At the r2SCAN meta-GGA level, CaVO2 in R-3m shows a largest atomic magnetic moment of 2.12 Bohr magnetons, a spontaneous magnetization of 0.00 T and an energy change from FM to the most stable non-FM ordering of -176 meV per magnetic atom.